Simulation summary

r²SCAN+SOC predicts that Bi substituting for Na in Na (space group Im-3m) (1 in 32) has a substitution energy of -1.35 eV.

PET-OMAD-S (machine-learned potential) gives As substituting for Sb in Sc4C2SbP (space group P-6m2) (1 in 4) a substitution energy of -0.05 eV.